quartz (SiO₂) (P3₂21, trigonal), vacancy–magnesium complex (V_O–Mg_Si), net magnetization 1 μB (q = +1), 0 μB (q = 0) by DD-r2SCAN + one-dimensional multiphonon theory with HSE06 coupling (remark: from an extrapolated curve; such values missed their lab check badly, and real capture can be far faster) -> hole trapping cross-section at 300 K, direct multiphonon mechanism, trap charge 0 before capture 3e-20 cm²
GaN (gallium nitride), nitrogen–iron complex (Nᵢ–Fe_Ga), total spin moment of 3 μB in the +1 charge state and 4 μB in the 0 charge state, with a metastable structure in the +1 charge state by r2SCAN + one-dimensional multiphonon theory with HSE06 coupling (remark: may be a broken-symmetry spin state; such values missed their lab check badly, and real capture can be far faster) -> hole trapping cross-section at 300 K, direct multiphonon mechanism, trap charge 0 before capture 3.6e-17 cm²
ordered Hf₀.₅Zr₀.₅O₂ (Pc, monoclinic), vacancy–magnesium complex (V_O–Mg_Hf), 2Hf+1Zr-coordinated O site (mean 2.11 Å), net spin polarization 0 μB in the 0 charge state and 1 μB in the -1 charge state by HISS + one-dimensional multiphonon theory with HSE06 coupling (remark: from an extrapolated curve; near or past the s-wave limit, so it only shows fast capture; such values missed their lab check badly, and real capture can be far faster) -> electron capture cross section by direct multiphonon emission at 300 K for the defect in charge state 0 2.4e-14 cm²